Within LAK, NiAg (P6<sub>3</sub>/mmc) (remark: doubtful) is found to have a density of states within about 0.2 eV of the Fermi level of 0.803 states/eV per atom and a spin polarisation near the Fermi level of -67.17 %. Within rev-vdW-DF2, SnZrSSe<sub>3</sub> (Pm) (with the lattice vectors of SnPtSSe<sub>3</sub>) is found to have a density of states within about 0.2 eV of the Fermi level of 0.183 states/eV per atom. Within GGA-PBEsol, Ti<sub>3</sub>SeS<sub>2</sub> (Cm) (ε_[100] = +0.8%, uniaxial) (remark: doubtful) is found to have a density of states within about 0.2 eV of the Fermi level of 0.188 states/eV per atom. Within rev-vdW-DF2, NbSi<sub>3</sub>C<sub>4</sub> (P3m1) is found to have a density of states within about 0.2 eV of the Fermi level of 0.322 states/eV per atom. hafnium mononitride (HfN) (P6<sub>3</sub>/mmc) was studied in r2SCAN+rVV10, where its density of states within about 0.2 eV of the Fermi level equals 0.312 states/eV per atom and its mean Fermi velocity equals 6.425 10⁵ m/s. rhombohedral vanadium(III) oxide was studied in PBE+D2 (remark: doubtful), where its density of states within about 0.2 eV of the Fermi level equals 0.352 states/eV per atom and its spin polarisation near the Fermi level equals 40.16 %. Within GGA-PBEsol, Y<sub>3</sub>ScCu<sub>4</sub> (Im-3m) (biaxial ε<sub>∥</sub> = +0.5%, (111) plane) is found to have a density of states within about 0.2 eV of the Fermi level of 0.639 states/eV per atom, an energy relative to the unstrained cell of 0.395 meV/atom and a mean in-plane stress, positive in tension of 0.739 GPa. NiCu (I4<sub>1</sub>/amd) was studied in vdW-DF-cx (remark: doubtful), where its density of states within about 0.2 eV of the Fermi level equals 1.173 states/eV per atom. Within GGA-PBEsol, MnFeSeTe (Pmm2) is found to have a density of states within about 0.2 eV of the Fermi level of 0.533 states/eV per atom, a mean Fermi velocity of 3.531 10⁵ m/s, a spin polarisation near the Fermi level of 21.28 % and a largest spin moment on one atom of 2.080 μB. An atomically thin sheet of PdPtAsI (+1% equibiaxial in-plane strain) was studied in GGA-PBEsol, where its density of states within about 0.2 eV of the Fermi level equals 0.388 states/eV per atom, its energy relative to the unstrained cell equals 2.331 meV/atom and its mean in-plane stress, positive in tension equals 1.186 N/m. CoAu<sub>2</sub>InSn (P3m1) was studied in GGA-PBE, where its density of states within about 0.2 eV of the Fermi level equals 0.889 states/eV per atom, its spin polarisation near the Fermi level equals -55.34 % and its largest spin moment on one atom equals 1.641 μB. Within GGA-PBEsol, SnBi (I-4m2) (+3.6% (100) biaxial strain, out-of-plane dimension fixed) is found to have a density of states within about 0.2 eV of the Fermi level of 0.580 states/eV per atom, a mean Fermi velocity of 10.38 10⁵ m/s, an energy relative to the unstrained cell of 25.34 meV/atom and a mean in-plane stress, positive in tension of 3.381 GPa. Within PBEsol+D3(BJ), ordered LuSi<sub>0.5</sub>Ge<sub>0.5</sub> (Pmn2<sub>1</sub>) is found to have a density of states within about 0.2 eV of the Fermi level of 0.395 states/eV per atom. Ni4SiGe3 (Pm) was studied in DFT-LDA, where its density of states within about 0.2 eV of the Fermi level equals 0.323 states/eV per atom. Within GFN1-xTB (tight binding), NbWS<sub>3</sub>Se (P3m1) (+3% (0001) biaxial strain, out-of-plane dimension fixed) (remark: doubtful: it relaxed to a cell whose proportions differ from the given one's by over 8%) is found to have a density of states within about 0.2 eV of the Fermi level of 0.814 states/eV per atom, an energy relative to the unstrained cell of 17.27 meV/atom and a mean in-plane stress, positive in tension of 5.010 GPa. ordered Hf<sub>0.75</sub>Ti<sub>0.25</sub>N (R-3m) was studied in SCAN, where its density of states within about 0.2 eV of the Fermi level equals 0.315 states/eV per atom. GeGa2Te4 (R-3m) (+3% uniaxial strain along [0001]) was studied in GGA-PBE, where its density of states within about 0.2 eV of the Fermi level equals 0.367 states/eV per atom. Within GGA-PBEsol, Co<sub>2</sub>Pt<sub>2</sub>GeSi<sub>3</sub> (Pm) is found to have a density of states within about 0.2 eV of the Fermi level of 0.193 states/eV per atom. ReMoS<sub>4</sub> (P-6m2) was studied in DFT-LDA, where its density of states within about 0.2 eV of the Fermi level equals 0.552 states/eV per atom. PdAuAl<sub>4</sub> (R-3m) (pressure: 10 GPa) was studied in GGA-PBE, where its density of states within about 0.2 eV of the Fermi level equals 0.329 states/eV per atom. CoAg (P-6m2) was studied in WC, where its density of states within about 0.2 eV of the Fermi level equals 1.177 states/eV per atom, its mean Fermi velocity equals 2.998 10⁵ m/s, its spin polarisation near the Fermi level equals -74.27 % and its largest spin moment on one atom equals 1.777 μB. CuAl<sub>3</sub> (P4/mmm) was studied in r2SCAN+D4, where its density of states within about 0.2 eV of the Fermi level equals 0.282 states/eV per atom, its mean Fermi velocity equals 10.58 10⁵ m/s and its energy relative to the C2/m structure equals -46.45 meV/atom. TiMoGe<sub>2</sub> (P-6m2) was studied in PBEsol+SOC, where its density of states within about 0.2 eV of the Fermi level equals 0.601 states/eV per atom and its mean Fermi velocity equals 3.500 10⁵ m/s. Within GGA-PBE, Mg<sub>2</sub>CdPb (Pmm2) (-3% (100) biaxial strain, out-of-plane dimension fixed) (remark: doubtful: the k-mesh, or the interpolation on it, may be too coarse) is found to have a density of states within about 0.2 eV of the Fermi level of 0.354 states/eV per atom and a mean Fermi velocity of 9.713 10⁵ m/s. ZrTeS<sub>5</sub> (Amm2) was studied in GGA-PBEsol, where its density of states within about 0.2 eV of the Fermi level equals 0.413 states/eV per atom. Pd<sub>2</sub>Ni<sub>2</sub>GeSi<sub>3</sub> (Pm) (biaxial ε<sub>∥</sub> = +2%, (001) plane) was studied in optB86b-vdW, where its density of states within about 0.2 eV of the Fermi level equals 0.275 states/eV per atom. zinc-blende gallium bismuthide (pressure: 1 GPa) was studied in DFT-LDA, where its density of states within about 0.2 eV of the Fermi level equals 0.130 states/eV per atom. Within GGA-PBE, MnP-type VAs (Pnma) (+2% biaxial strain in the (010) plane) is found to have a density of states within about 0.2 eV of the Fermi level of 0.630 states/eV per atom, an energy relative to the unstrained cell of 9.436 meV/atom and a mean in-plane stress, positive in tension of 4.835 GPa. Within r²SCAN, MgW (Cmmm) (biaxial ε<sub>∥</sub> = -3%, (010) plane) is found to have a density of states within about 0.2 eV of the Fermi level of 0.524 states/eV per atom. In<sub>2</sub>B<sub>2</sub>N<sub>3</sub>P (Pmm2) (with the lattice vectors of Ga<sub>2</sub>B<sub>2</sub>N<sub>3</sub>P) was studied in GGA-PBE, where its density of states within about 0.2 eV of the Fermi level equals 0.250 states/eV per atom. Hf<sub>2</sub>Zn (I4/mmm) was studied in GGA-PBE, where its density of states within about 0.2 eV of the Fermi level equals 0.737 states/eV per atom, its mean Fermi velocity equals 3.897 10⁵ m/s, its shear modulus (Hill average) equals 56.00 GPa, its Young's modulus (Hill average) equals 143.7 GPa, its elastic constant C11 equals 177.3 GPa and its elastic constant C12 equals 60.83 GPa. Co<sub>3</sub>Si (P6<sub>3</sub>/mmc) (moments aligned ferromagnetically) was studied in r²SCAN, where its density of states within about 0.2 eV of the Fermi level equals 0.920 states/eV per atom, its spin polarisation near the Fermi level equals -55.43 % and its largest spin moment on one atom equals 1.313 μB.